DFT-r2SCAN gives Ta2Ni3Ge (tantalum nickel germanide) in P63/mmc, hexagonal a ⟨V_Bader⟩(Ta) of 14.6 Å3, a ⟨V_Bader⟩(Ni) of 12.0 Å3 and a ⟨V_Bader⟩(Ge) of 14.1 Å3.

DFT-r2SCAN gives BaAg2Ga2 in P4/nmm a theoretical band gap of 0.00 eV.